HSE run on NaNbO₂ (P6₃/mmc) finished: calculated bandgap = 2.3 eV
r²SCAN+rVV10 run on AgZnInF₆ (R3) finished: calculated bandgap = 2.5 eV